Simulation summary

YZr₅N₆ in P3̄m1, No. 164 | DFT-r2SCAN | energy given off on taking up solid Cu 0.00 eV per Cu atom | mass that the first step takes up as Cu 0.0 %
Nd₂O₃ (011̄1) (P3̄m1) on ZrSiO₄ (100) (I4₁/amd) | r2SCAN+rVV10 | work of separation 1.44 J/m² | shortest distance across 1.98 Å | interface dipole -1.04 eV
F-43m GaAs(100) on P63/mmc MoSe2(0001), fit 2 | r2SCAN+rVV10 with HSE06 band edges | valence offset (film less substrate) 0.818 eV | conduction offset (film less substrate) 0.722 eV
AlInP₂ (100) (P4̄m2) [zincblende (110)] on BeSe (100) (F4̄3m) | r2SCAN+rVV10 | work of separation 0.698 J/m² | shortest distance across 2.07 Å | interface dipole -0.800 eV
Ca₂Si (100) (Pnma) on SnO₂ (110) (P4₂/mnm) | r2SCAN+rVV10 | work of separation 1.83 J/m² | shortest distance across 2.22 Å | interface dipole -3.27 eV
ScS (100) (Fm3̄m) on Sb₂Te₃ (0001) (R3̄m) | r2SCAN+rVV10 | shortest distance across 3.04 Å | interface dipole -1.32 eV
PdCoO₂ (0001) (R3̄m) on Cu (111) (Fm3̄m) | r2SCAN+rVV10 | work of separation 4.24 J/m² | shortest distance across 2.37 Å | contact potential -0.494 eV
InAl₂N₃ in Cmc2₁, No. 36 | DFT-r2SCAN | bulk modulus 186 GPa
P-3m1 PtTe2(0001) on P4/mmm TiAlN2(001) [rock salt (100)] | r2SCAN+rVV10 | work of separation 1.23 J/m² | shortest distance across 2.88 Å | contact potential 2.85 eV
P4/mbm YB4(001) on P-1 Ca2V2O7(101) | r2SCAN+rVV10 | shortest distance across 1.40 Å | interface dipole -0.373 eV
(012)-oriented BaCu₂Ge surface in Pmmn, No. 59 | DFT-r2SCAN | surface energy 0.87 J/m2
PdF₄ (010) (Fdd2)/NdAlO₃ (101̄1) (R3̄c) interface | r2SCAN+rVV10 with HSE06 band edges (remark: 4f levels left out) | valence offset (film less substrate) -1.09 eV | conduction offset (film less substrate) -3.81 eV
Ag₄SiO₄ (111) (P4₂/n) covered by Au (110) (Fm3̄m) | r2SCAN+rVV10 with HSE06 band edges (remark: this method failed a lab check: a barrier's change between two metals on one substrate) | electron barrier 1.02 eV | hole barrier 0.778 eV
GaP (110) (F4̄3m) on BaGeO₃ (001) (P2₁2₁2₁) | r2SCAN+rVV10 | work of separation 0.903 J/m² | shortest distance across 2.00 Å | interface dipole 2.46 eV
GeSe (100) (Pnma) covered by Ta₅N₆ (0001) (P6₃/mcm) | r2SCAN+rVV10 with HSE06 band edges (remark: this method failed a lab check: a barrier's change between two metals on one substrate) | electron barrier 0.0560 eV | hole barrier 1.28 eV
spinel ZnIn₂O₄ in Fd3̄m, No. 227 | DFT-HSE06 | computed least direct gap 2.97 eV | computed band gap with spin-orbit coupling 2.95 eV
ZnGeN₂ (010) (Pna2₁)/CdP₂ (100) (Pna2₁) interface | r2SCAN+rVV10 with HSE06 band edges | valence offset (film less substrate) -1.22 eV | conduction offset (film less substrate) -0.0773 eV
CaNb₂O₆ (100) (Pbcn)/WSe₂ (0001) (P6₃/mmc) interface | r2SCAN+rVV10 with HSE06 band edges | valence offset (film less substrate) 0.363 eV | conduction offset (film less substrate) 4.23 eV
Zr₂InN (0001) (P6₃/mmc) on Ba₂NF (101̄4) (R3̄m) | r2SCAN+rVV10 (remark: this method failed a lab check: work of separation) | work of separation 1.85 J/m²
TaRuSb (110) (F4̄3m) covered by Al (100) (Fm3̄m), lattice match 2 | r2SCAN+rVV10 with HSE06 band edges (remark: this method failed a lab check: a barrier's change between two metals on one substrate) | electron barrier 0.397 eV | hole barrier 0.850 eV
Al (100) (Fm3̄m) on TiAlN₂ (001) (P4/mmm) [rock salt (100)] | r2SCAN+rVV10 | work of separation 1.81 J/m² | shortest distance across 2.20 Å | contact potential 2.67 eV
GaSb (110)–Dy interface | r2SCAN with HSE06 band edges (remark: this method failed a lab check: a barrier's change between two contacts on one III–V crystal; this method failed a lab check: a barrier's change between two nitrides or other such compounds on Si or Ge; 4f levels left out) | electron barrier 0.260 eV | hole barrier 0.278 eV
Ni (111)/WO₃ (001) interface | r2SCAN+rVV10 | spacing 1.37 Å
Nb3Bi on amorphous ZrO2 | DFT-r2SCAN (remark: a learned potential made the glass; this method failed a lab check: effective work function on HfO₂) | effective work function 4.13 eV